DFT results

Compound & Symmetry & Case & Functional & Result \\
\hline
In2Bi2Se5 & P-3m1 & - & r²SCAN+rVV10 & E_f -0.48 eV/atom \\
In2AsSe & P4/mmm & - & DFT-PBEsol & E_f -0.30 eV/atom \\
Sc2S & P4/nmm & (001) surface & DFT-PBEsol & surface energy per unit area 0.69 J/m2 \\
SnIn2Y & P4/mmm & - & DFT (r2SCAN) & magnetic moment 0.00 Bohr magnetons per atom \\
Pb3Sr2O8 & C2/m & - & hybrid DFT (HSE06) & average volume per atom 16.2 A^3/atom \\
MoSc16Bi15S48 & R3 & - & DFT (r2SCAN) & modulus of rigidity 27 GPa; Young's modulus E 72 GPa \\
Ga3RuSm3 & Cmcm & - & r²SCAN+rVV10 & modulus of rigidity 43 GPa; Young's modulus E 109 GPa \\
tetragonal rutile SnO2 & - & - & derived from HSE06, and from the study of doping limits (r²SCAN, against HSE06's band edges) & Fermi energy range ΔEF between the two doping limits 4.86 eV \\